First-principles data

B1 In1 Nb2 [P63/mmc, No. 194] by r2SCAN meta-GGA => formation energy -0.47 eV/atom
Pt3 Yb5 [P63/mcm, No. 193] by r2SCAN meta-GGA => second-order elastic constant C11 129 GPa, second-order elastic constant C12 55.9 GPa, second-order elastic constant C13 41.9 GPa, second-order elastic constant C33 89.2 GPa, second-order elastic constant C44 27.6 GPa
YbB12 [Fm-3m] by r2SCAN meta-GGA => electronic DOS at the Fermi energy 0.26 per eV per atom
HfPd3Pt4 [Immm] by r2SCAN meta-GGA => second-order elastic constant C11 300 GPa, second-order elastic constant C12 196 GPa, second-order elastic constant C13 180 GPa, second-order elastic constant C22 294 GPa, second-order elastic constant C23 192 GPa, second-order elastic constant C33 302 GPa